With HSE12+SOC, we obtain for the (110) surface plane of BaSiF6 [Fm-3m, no. 225] (t_film = 15.1 Å) an electron affinity of 1.84 eV.
With HISS+SOC, we obtain for the (100) surface plane of ScTaO4 [Pmn21, no. 31] (t_film = 7.8 Å) an electron affinity of 2.31 eV.